compound & space group & case & functional & remark & result \\
\hline
CdSn2O3 & C2/m & N substituting for O (next to 1 Cd and 3 Sn), 1 in 18 & r2SCAN+D3(BJ) & - & M$_{tot}$ per cell 1 Bohr magnetons; highest spin magnetic moment among all atomic sites 0.119 Bohr magnetons \\
Ga4N2PAs & P3m1 & - & DFT-PBE & - & N(E) within ~0.4 eV of E$_F$ 0.077 states/eV per atom \\
ordered PbGe$_3$S$_{1.5}$Se$_{2.5}$ & - & two-dimensional crystal & DFT-HSE06 & - & VBM depth below vacuum 5.05 eV \\
ScAgS2 & R3m & (11-20) surface, 7.4 Å film & RPBE & doubtful: it includes the strain energy of another functional's geometry & E$_{surf}$ 0.32 J/m2 \\
orthorhombic PdSeS & Pca2$_1$ & (100) facet, 11.6 Å thin film & DFT-r2SCAN & doubtful & N(E) within ~0.2 eV of E$_F$ 0.189 states/eV per atom \\
rutile RuO$_2$ & - & (001) facet, 10.8 Å thin film & DFT-PBE & doubtful: it includes the strain energy of another functional's geometry & E$_{surf}$ 1.67 J/m2 \\
Ba3Ca3Hg4 & Amm2 & - & MACE-MPA-0 (machine-learned potential) & - & cell volume per atom 37.0 Å3/atom \\
tetragonal YGe$_2$TaO$_8$ & I$\bar{4}$ & - & DFT (LDA) & - & calculated electronic band gap 3.45 eV \\